DFT results

| Formula | Method | Remark | Segregation energy, E_seg, with respect to the most stable bulk site in Rh (negative for attraction) [eV] |
|---|---|---|---|
| O diffusion along the Σ7 (321)[-111] symmetric tilt grain boundary in fcc Rh | r²SCAN | this method missed its lab check | -0.99 |